Calculated properties

Calculations on Al(N(CH3)2)2Cl adsorbed on Al-terminated θ-CuAl2(001) with detailed balance with unit sticking on RPBE//rev-vdW-DF2 (remark: the same calculation in rev-vdW-DF2 missed its lab check on binding energies) yield a log10 of the rate constant for desorption in s⁻¹ at 200 °C of 6.8, a log10 of the rate constant for desorption in s⁻¹ at 300 °C of 9.0 and a log10 of the rate constant for desorption in s⁻¹ at 400 °C of 10.6.
With a mean-field microkinetic model on r2SCAN+rVV10//rev-vdW-DF2 (worse than guessing on published processes), we obtain for thermal ALD of Mo on Mo(110) from Mo(PhMe)2, then O2, then H2 (doses: 10 Pa for 2 s then 100 Pa for 10 s then 100 Pa for 10 s, with 5 s purges) (remark: this model missed its lab check; depends on steps whose barriers are unknown; the model has no sink for the precursor's carbon, so any that stays limits growth; saturation is unsure, as dense layers rebuild the surface; no growth of Mo, with solid MoO2 favoured; that may be false, as this functional puts deposition too far uphill; the lack of growth may be false, as a ligand can't leave in the model) a net Mo deposition per ALD cycle at 100 °C of 0.00 atoms/nm², a net Mo deposition per ALD cycle at 200 °C of 0.00 atoms/nm² and a net Mo deposition per ALD cycle at 300 °C of 0.051 atoms/nm².
Calculations on the reaction HBr* → Br* + H* on Si-terminated TiSi(210) (axes b < c < a) with optB88-vdW//rev-vdW-DF2 (remark: the same calculation in rev-vdW-DF2 missed its lab check; the saddle is mainly another motion than the bond's breaking) yield a transition-state energy relative to the adsorbed reactant of 0.05 eV and an Ea,app (from the gas-phase reactant) of -0.50 eV.
With HSE06 on r2SCAN geometries, we obtain for an O atom (bonded to 1 Ga and 3 Zn; 3.75 Å from the defect) at an O vacancy holding one H (charge -1; as H on metal; the missing O was bonded to 1 In and 3 Zn; nearest metals In at 1.4 Å, Zn at 2.2 Å, Zn at 2.4 Å, Zn at 3.0 Å and In at 3.2 Å) in amorphous InGaZnO4 (remark: such values missed their lab check; a learned potential made the glass; metals trap two of the electrons, and in HSE06 such forms are almost never as stable as charge +1; includes a lasting rearrangement of the glass; the sign means little, as η is near 1) a C_Q (e²qQ/h) of ¹⁷O of 3.60 MHz.
With r2SCAN+rVV10, we obtain for a supported cluster of 4 palladium atoms on bare β-Mo2N(001) (not reacted with the substrate) (remark: this method missed its lab check; the slab's magnetism may be an artefact) an energy of the heaped or upright form less the flat-lying form of 2.12 eV.
With rev-vdW-DF2//r2SCAN+rVV10, we obtain for tricarbonyl(trimethylenemethane)ruthenium adsorbed on a full inhibitor layer of butanethiol (bound by BuSH → C4H9S* + ½ H2; 5.7 per nm²) on clean Ru(0001) (A = 1.57 nm² per cell) (remark: not checked against measurements) a ΔE_ads for the molecularly adsorbed state (negative = stable) of -0.31 eV.
Calculations on the aqueous cleavage of the Si-C bond of Si(OH)F2-CH2SiH3 (a cluster model of SiC or SiCO) by F⁻ (3 further explicit waters, etchant at 1 mol/L, associative path) with r2SCAN-D4/SMD//B3LYP-D4 (remark: this method missed its lab check) yield a ΔG‡ at 25 °C (maximum rise in G from the reactants or any prior minimum) of 121.2 kJ/mol and a log10 of the per-bond transition state theory rate in s⁻¹ at 25 °C in 1 M etchant of -8.4.
With r2SCAN+rVV10, we obtain for wurtzite GaN with Zn on 16.7% of the cation sites and Ti on 16.7% of the cation sites ((0001) film at -2% biaxial strain, one quasi-random Ga32Zn8Ti8N48 cell) (remark: not checked against measurements) a piezoelectrically stiffened longitudinal sound velocity along the c axis of 7.94 km s⁻¹.
With r2SCAN+rVV10, we obtain for monolayer WS2 with an adsorbed Rh_2 cluster (lowest-energy structure found, unreacted with the surface) (remark: this method missed its lab check) an energy gain per atom on clustering of isolated adatoms (positive if clustering is favorable) of 0.35 eV, an energy to remove one atom from the cluster as an isolated adatom of 0.69 eV, an energy per metal atom referenced to the bulk phase of the metal of 2.77 eV and an Eb/n relative to isolated gas-phase atoms (positive = bound) of 3.02 eV.
With r2SCAN, we obtain for a near-interface N-Ga3 dangling bond for Al2O3 on Al0.25Ga0.75N(0001) (1.0 Å into the Al0.25Ga0.75N from interface 2, the N face, (000-1), of Al0.25Ga0.75N against Al2O3, total charge 0, reaction: N• + H2 → N-H + H) (remark: one path at one site in one model; a doubtful saddle; no saddle lies above both ends; not checked against measurements) a ΔETS vs. DB⁰ + H2(g) of 0.51 eV.
Calculations on one impact of a neutral 4 eV Xe atom on clean Pt(111) (45° off-normal incidence, aimed along a line 1.37 Å from one top-layer Pt atom and 0.74 Å from another, substrate temperature 0 K, depths relative to the highest substrate atom, negative above it) with r2SCAN molecular dynamics (remark: one trajectory, not a mean) yield a ΔE_pot(t = 1.3 fs) of -0.06 eV, a ΔE_pot(t = 27.2 fs) of -0.09 eV, a ΔE_pot(t = 53.7 fs) of -0.11 eV, a ΔE_pot(t = 80.2 fs) of -0.03 eV, a ΔE_pot(t = 107.3 fs) of 0.27 eV and a ΔE_pot(t = 136.3 fs) of 1.44 eV.
With RPBE//rev-vdW-DF2, we obtain for NH(ads) on C-precovered Rh(111) with an C areal density of 4.0 × 10^14 cm⁻² (in-plane cell area 1.01 nm²) (remark: the same calculation in rev-vdW-DF2 missed its lab check on clean surfaces; the layer rearranges into a higher form than its reference, and a lower one may exist) a formation energy relative to NH3(g) and H2(g) of 0.56 eV and a change in adsorbate binding energy from the clean surface (positive = weakened, negative = strengthened) of 0.30 eV.
Calculations on the gas-phase dissociation VMe → V + CH3 with B2GP-PLYP-D3(BJ)//ωB97X-D3(BJ) (remark: not checked against measurements; a ground state's spin is unsure) yield a bond dissociation energy at 0 K of 2.09 eV.
Calculations on Pca2₁ Hf0.5Zr0.5O2 with 3.12% Mg on cation sites, compensated by vacancies on 1.56% of O sites ((001) film, +2% biaxial strain, Zr16Hf15MgO63 SQS cell, homogeneous polarization switching via Pbcm with O crossing the cation planes) with PBEsol (remark: the same calculation in r2SCAN+rVV10 missed its lab check; real films switch at far lower fields) yield a homogeneous-switching coercive field from the path's steepest slope, forward of 15.4 MV/cm and an intrinsic switching field from the maximum slope of the energy path, backward of 15.4 MV/cm.
Calculations on the etch step (*NH)(*O)2SiF + HF(g) + H2O(g) → (*O)2SiF2···*NH2 + H2O(g) (HF adding across the Si-N back bond, with H2O as the proton's relay; NH in place of one of the site's O neighbours) on hydroxylated α-cristobalite SiO2(101) surface with a single-silanol density of 4.9 OH/nm² (surface area of 1.63 nm² per cell) with r2SCAN+rVV10 yield a ZPE correction to Ea (from the adsorbed state) of 0.01 eV, a ZPE correction to ETS (referenced to separated reactants) of 0.20 eV, a ZPE correction to the coadsorption energy of the two reactant molecules before reaction of 0.19 eV and a zero-point vibrational energy correction to the overall reaction energy, separated reactants to separated products of 0.16 eV.
With RPBE//rev-vdW-DF2, we obtain for the reaction Ti(CH3NCH2)(N(CH3)2)2(Cp)* → Ti(N(CH3)2)2(Cp)* + CH3NCH2* on N/Ti-terminated TiN(100) a transition-state energy relative to the adsorbed reactant of 1.27 eV.